When O_i at the fcc Cu asymmetric Σ75 (3 -4 0)/(2 -11 10) GB (52.2° misorientation) (ML-potential energy ranking 69 of 96 (1 = lowest energy), solute loading 1.04 atoms per nm²) is calculated with PBEsol + Landauer transport (remark: the same calculation in r2SCAN missed its lab check on pure metals' clean boundaries; it moved off that site as it relaxed), the added area-specific resistance vs. the undoped boundary is 0.14 fΩ m², the resistance-area product is 0.335 fΩ m², the mean electron reflection probability is 28.1 % and the G/A (Landauer) is 0.8401 ×10¹⁵ S/m².
When C at the Σ3 (110) twist grain boundary in bcc Mo (interstitial, 1.19 solute atoms per nm²) is calculated with PBEsol + Landauer transport (remark: the same calculation in r2SCAN missed its lab check on pure metals' clean boundaries; may not be converged), the added area-specific resistance vs. the undoped boundary is 0.028 fΩ m², the resistance-area product is 0.769 fΩ m², the mean electron reflection probability is 47.9 % and the G/A (Landauer) is 0.6233 ×10¹⁵ S/m².
We ran PBEsol + Landauer transport on interstitial N at the (10 -6 -4 1)/(8 -6 -2 -9) asymmetric grain boundary (70°) of hcp Ru (ML-potential energy ranking 92 of 130 (1 = lowest energy), solute loading 0.99 atoms per nm²) (remark: the same calculation in r2SCAN missed its lab check on pure metals' clean boundaries) and found that its added area-specific resistance vs. the undoped boundary is 0.088 fΩ m², its resistance-area product is 0.851 fΩ m², its mean electron reflectivity seen from the (10 -6 -4 1) grain is 54.4 %, its mean electron reflectivity seen from the (8 -6 -2 -9) grain is 60.0 % and its G/A (Landauer) is 0.6722 ×10¹⁵ S/m².
When N segregated at the fcc Rh Σ5 (210)[001] symmetric tilt GB (interstitial segregant, 6.19 atoms/nm² of boundary) is calculated with LAK + Landauer transport (remark: the same calculation in r2SCAN missed its lab check on pure metals' clean boundaries), the added area-specific resistance vs. the undoped boundary is 0.306 fΩ m², the resistance-area product is 0.608 fΩ m², the mean electron reflection probability is 59.1 % and the G/A (Landauer) is 0.9718 ×10¹⁵ S/m².